{"formula": "SrSnSe2", "sg": "C2/m", "xc": "HSE06", "theoretical least direct gap [eV]": 1.33, "theoretical band gap with spin-orbit coupling [eV]": 1.25}
{"formula": "Cs2NaTaTe4", "sg": "No. 2", "xc": "HSE06", "theoretical least direct gap [eV]": 2.23}